Simulation summary

When TiNbRu2Co2 [Imm2] (+2.25% biaxial strain in the (010) plane) is calculated with r2SCAN+rVV10, the computed band gap is 0.0 eV.

We ran r2SCAN+D3(BJ) on the La-Au-Cu compound La2AuCu [Pmc2_1] and found that its computed band gap is 0.0 eV.

When scandium palladium silicide (ScPd6Si2) [P-62m] is calculated with HSE06, the computed band gap is 0.0 eV.

When Rb2CaSe2O8 [R-3m] (-1.5% biaxial strain in the (0001) plane) is calculated with GLLB-SC, the computed band gap is 7.3 eV.

We ran HSE06 on hafnium titanium chromium nitride (HfTi2Cr2N5) [R3m] (R3m order with 10% unlike pairs) (remark: not the ground state) and found that its computed band gap is 0.0 eV.

We ran HSEsol on C2N2Te3 [Pnma] and found that its computed band gap is 2.2 eV.

When the Np-Pd compound NpPd3 [Pm-3m] is calculated with HSE06, the computed band gap is 0.0 eV.

When CO2 (carbon dioxide) [Pbcn] (at 6 GPa) is calculated with HSE06+D3(BJ), the computed band gap is 8.8 eV.

When Ge2Si [I4/mmm] (started as I4/mmm) is calculated with HSE06, the computed band gap is 0.0 eV.

We ran LDA on zirconium tin platinum selenide (ZrSnPt2Se8) [P1] and found that its computed band gap is 0.4 eV.

We ran HLE17 on C10H20MgO12 [P-1] (at 0.5 GPa) and found that its computed band gap is 3.6 eV.

When the Zn-Cu-Ag compound ZnCuAg3 [Cm] is calculated with HSE06, the computed band gap is 0.0 eV.